Simulation summary

Ta₆Si₅ (Ibam)
functional: r2SCAN
absorption of a small sphere in water (400 to 700 nm): 12 μm²/μm³
absorption of a small sphere in water (700 to 1350 nm): 4.8 μm²/μm³

NbAu₈ (I4/mmm)
functional: r2SCAN
absorption of a small sphere in water (400 to 700 nm): 20 μm²/μm³
absorption of a small sphere in water (700 to 1350 nm): 3.9 μm²/μm³

Mg3RhBi (Pm)
functional: r2SCAN
absorption of a small sphere in water (400 to 700 nm): 17 μm²/μm³
absorption of a small sphere in water (700 to 1350 nm): 4.9 μm²/μm³

ScMgZr₂ (Pmm2)
functional: r2SCAN
absorption of a small sphere in water (400 to 700 nm): 16 μm²/μm³
absorption of a small sphere in water (700 to 1350 nm): 4.1 μm²/μm³

Sc6Os7Al16 (Fm-3m)
functional: r2SCAN
absorption of a small sphere in water (400 to 700 nm): 21 μm²/μm³
absorption of a small sphere in water (700 to 1350 nm): 5.2 μm²/μm³

Y₂Au₃Si (Pmm2)
functional: r2SCAN
absorption of a small sphere in water (400 to 700 nm): 23 μm²/μm³
absorption of a small sphere in water (700 to 1350 nm): 6.6 μm²/μm³

Nb₂MoSn (P4₂/mmc)
functional: r2SCAN
absorption of a small sphere in water (400 to 700 nm): 9.5 μm²/μm³
absorption of a small sphere in water (700 to 1350 nm): 3.6 μm²/μm³

Ca₂AgN (R3m)
functional: r2SCAN
absorption of a small sphere in water (400 to 700 nm): 28 μm²/μm³
absorption of a small sphere in water (700 to 1350 nm): 6.4 μm²/μm³